Computed values

Q: What does PBE+D3(BJ) give for the AlGaO$_{3}$(11$\bar{2}$0) surface (space group R3c, #161) (9.8 Å slab)?
A: The EA is 4.9 eV.

Q: What does PBE give for a neutral S-on-Ga antisite in a sheet of GaS (36-atom cell) (remark: doubtful)?
A: The EA is 5.9 eV.

Q: What does PBE0@PBE give for the HfAlN$_{2}$F(11$\bar{2}$0) surface (space group P$\bar{6}$m2, #187) (10.0 Å slab)?
A: The EA is 3.1 eV.

Q: What does HSE06@PBE give for the ZnO(10$\bar{1}$0) surface (11.2 Å slab)?
A: The EA is 4.8 eV.
In the lab, the (10-10) surface of ZnO (P63mc) shows an electron affinity of 4.6 eV (single crystal, (10-10) face, sputtered and annealed, extrapolated to time zero after annealing, ARUPS).

Task: estimate the rev-vdW-DF2 result for an ultrathin sheet of CdCl2-type NiI$_{2}$ (thickness 1 layer) (remark: not the ground state).
Answer: EA 5.1 eV

Q: What does PBE give for an ultrathin sheet of Sn$_{3}$S$_{2}$Se$_{4}$?
A: The EA is 5.2 eV.

Q: What does HSE06@PBE give for the beta-Ge$_{3}$N$_{4}$(0001) surface (space group P6$_{3}$/m, #176) (7.8 Å slab)?
A: The EA is 4.9 eV.

Task: estimate the HSE06@PBE result for the (11-20) surface of InGaPAs (space group R3m) (8.3 Å film).
Answer: EA 3.7 eV

Task: estimate the PBEsol result for the RuTiTe(110) surface (space group F$\bar{4}$3m, #216) (4.3 Å slab).
Answer: EA 4.0 eV

Task: estimate the HSE06@PBE result for a sheet of Sn2GeSb6Te12.
Answer: EA 4.1 eV

Task: estimate the PBEsol result for a (110)-oriented film of InP (~8 Å thick, outermost P replaced by As).
Answer: EA 3.8 eV

Task: estimate the WC result for a (110)-oriented film of TlI (thickness: approx. 15 Å).
Answer: EA 3.9 eV